Computed values

HfTa5C3Ge3 (P3m1) | revTPSS (remark: doubtful: it includes the strain energy of another functional's geometry) | formation enthalpy: 0.1 eV atom⁻¹
RuNi6Cu (P4/mmm) | DFT-PBEsol | formation enthalpy: 0.1 eV atom⁻¹
NaFeS2 (I-42d) | hybrid DFT (HSE06) | formation enthalpy: -0.9 eV atom⁻¹
Ti2Co3Al2 (R3m) | DFT (r2SCAN) | formation enthalpy: -0.1 eV atom⁻¹
MgZn4S3Se2 (Imm2) | vdW-DF2 (remark: doubtful: it includes the strain energy of another functional's geometry) | formation enthalpy: -1.0 eV atom⁻¹
CoCu3Ni3 (Imm2) | DFT-PBEsol | formation enthalpy: 0.1 eV atom⁻¹
V5RuSi2 (P-4m2) | hybrid DFT (HSE06) (remark: doubtful: it includes the strain energy of another functional's geometry) | formation enthalpy: -0.7 eV atom⁻¹
CdHgGe2P3As (P1) | r2SCAN+rVV10 (remark: doubtful: it includes the strain energy of another functional's geometry) | formation enthalpy: -0.1 eV atom⁻¹
Zn3Cd3SSe5 (P3m1) | DFT (r2SCAN) | formation enthalpy: -0.8 eV atom⁻¹
Ti4WCu3 (P4/mmm) | DFT (LDA) (remark: doubtful: it includes the strain energy of another functional's geometry) | formation enthalpy: 0.0 eV atom⁻¹
Ru4Ni3 (I4/mmm) | DFT (r2SCAN) | formation enthalpy: 0.1 eV atom⁻¹
TaAg2Al2Ge (I4/mmm) | MS0 (remark: doubtful: it includes the strain energy of another functional's geometry) | formation enthalpy: -0.1 eV atom⁻¹
Mn12Si5 (R32) | DFT-PBEsol | formation enthalpy: -0.3 eV atom⁻¹
Ca8Cu (Fm-3m) | DFT-PBEsol | formation enthalpy: 0.0 eV atom⁻¹
Nb2Au4Cd3 (P-3m1) | DFT (LDA) (remark: doubtful: it includes the strain energy of another functional's geometry) | formation enthalpy: 0.0 eV atom⁻¹
TaNbC2 (C2/m), C2/m order | PET-OMAD-S (machine-learned potential) | formation enthalpy: -0.7 eV atom⁻¹